an isolated pair of neutral Cr and Ru atoms (lowest electronic state found, relative to the separate atoms) was studied in scalar-relativistic ωB97M-V (remark: not checked against measurements), where its pair potential V(r) at r = 2 Å equals -1.078 eV.